First-principles data

At the GGA-PBE level, ScHfRu2 (P4/mmm, no. 123) shows a θD from elastic constants of 359.8 K.

At the PET-MAD-S 1.6 (machine-learned potential) level, ordered In0.5Al1.5NAs (Pm, no. 6) shows a θD from elastic constants of 422.3 K.

According to GGA-PBEsol, ordered GaSb0.5P0.5 (P-4m2, no. 115) has a θD from elastic constants of 316.7 K.

According to EAM (force field), CsCl-type TaW has a θD from elastic constants of 311.1 K.

At the PET-OMat-S (machine-learned potential) level, TaNbN2 (C2) shows a θD from elastic constants of 644.8 K.

At the PET-MAD-S 1.6 (machine-learned potential) level, HfSnGe2Si2N8 (Pm, no. 6) shows a θD from elastic constants of 373.2 K.

At the DFT-LDA level, HfTi2Fe (P4/mmm) shows a θD from elastic constants of 342.8 K.

According to MACE-MPA-0 (machine-learned potential), ZrV2Si6 (C222, no. 21) has a θD from elastic constants of 679.0 K.